Simulation summary

Within PBEsol ΔSCF on r²SCAN+rVV10 geometries, a surface Hf atom (bonded to 4 F and 4 O; 2.2 Å below the adsorbate-free surface's top heavy atom; one of 2 alike) beside intact adsorbed CoCp(CO)2 on fluorinated monoclinic HfO₂(1̄11) surface (18.3 F/nm²) (surface concentration Γ = 0.76 nm⁻²) (remark: its lab check passed, but had no case like this; the surface is metastable, as it has a lower form; its calibration, in a metal, may not carry over; a bond of the surface opens; less sure, as electrons probably drifted into a level that the hole pulls down; less sure for a transition metal in a compound) is found to have an EB(Hf 4f7/2) (adsorbate-free surface E_vac = 0, calibrated to one experimental line) of 24.25 eV.